Simulation summary

Within HSE06 on r2SCAN geometries, an O atom (neighbours Ga at 1.90 Å (which has 4 O), Ga at 1.92 Å (4 O), Ga at 2.12 Å (4 O), Zn at 2.38 Å (5 O); 1.84 Å from the defect) at an O vacancy (charge +1; the missing O was bonded to 1 Ga and 2 Zn; nearest metals Ga at 1.6 Å, Zn at 1.6 Å, Zn at 2.5 Å, Ga at 3.3 Å and Ga at 3.3 Å) in amorphous Ga-Zn oxide (Ga:Zn = 1:1) (remark: not checked against measurements; a learned potential made the glass; this form is never the stable one in HSE06) is found to have an A_iso(¹⁷O) of -100 MHz, a ¹⁷O hyperfine principal value (smallest in magnitude) of -85.0 MHz, an oxygen-17 principal hyperfine parameter A of intermediate magnitude of -85.0 MHz and a largest-magnitude principal component of the oxygen-17 hyperfine interaction of -131 MHz. Within r2SCAN+rVV10, one Xe atom in SiO2 (amorphous, densified) (at the bottleneck of one simulation cell, within a ring of 8 Si and 8 O, centered 1.69 Å from the nearest atom of the unperturbed glass, shortest contact Xe···O 2.70 Å) (remark: the glass is a bond-switching model) is found to have a length of the activated jump of 6.5 angstrom, a net displacement of the most displaced host atom in the barrier-crossing event of 1.0 angstrom, a diffusion barrier of that individual hop from its less stable site, with coarser settings of 1.52 eV and an Em of that single hop from its lower-energy site (coarser settings) of 3.96 eV.